Computed values

Formula & Space group & Case & Theory & Remark & Overall reaction energy per atom removed [eV] \\
\hline
bulk crystalline CdF$_2$ & Fm-3m & etch reaction CdF2(s) + 2 C2H6(g) → Cd(C2H5)2(g) + 2 HF(g) & ωB97M-V//r2SCAN+rVV10 & only r2SCAN+rVV10 has a lab check's verdict & 4.84 \\
bare CoO(100) & - & reaction Co* + 2 Hacnac(g) → Co vacancy holding 2 H + Co(acnac)2(g) (acnac = 4-iminopent-2-en-2-olate) at a top Co atom (originally bonded to 5 O), 1.42 nm² cell & r2SCAN+rVV10 & this method missed its lab check on which materials etch; a structure isn't fully relaxed; another spin state is close in energy & -0.68 \\
(001) facet of SnF$_4$ & - & reaction Sn* + 4 F* + en(g) → Sn vacancy + SnF4(en)(g) (en = ethylenediamine) at a top Sn atom (originally bonded to 6 F), 1.65 nm² cell & HSE06-D3(BJ)//r2SCAN+rVV10 & not checked against measurements & 1.78 \\
bulk crystalline CuBr & F-43m & etch reaction CuBr(s) + 2 pyridine(g) → CuBr(py)2(g) (py = pyridine) & rev-vdW-DF2//r2SCAN+rVV10 & only r2SCAN+rVV10 has a lab check's verdict & -0.20 \\